Simulation summary

Mn5Fe2Ni3 (Cmmm), (110) surface, 9.3 Å film | PBEsol (remark: doubtful) | net moment: 1.8 μB/atom
monoclinic NiMn (P2/m) | PBEsol (remark: doubtful) | net moment: 0.5 μB/atom
tetragonal SmPtSi (I4_1md) | PBEsol | net moment: 1.9 μB/atom
monoclinic CoVO4(001) (C2/m), slab thickness = 5.9 Å | r²SCAN+rVV10 | net moment: 0.5 μB/atom
Fe3Co2 (P4/mmm), (110) surface, 7.9 Å film | r2SCAN | net moment: 2.5 μB/atom
monoclinic Ni2CuAg5Al2 (Pm) | MS-B86bl | net moment: 0.1 μB/atom
rhombohedral Rh2Co3 (R-3m) | PBEsol | net moment: 1.2 μB/atom
hexagonal FeGa2Al6(10-10) (P-62m), slab thickness = 18.2 Å | WC | net moment: 0.1 μB/atom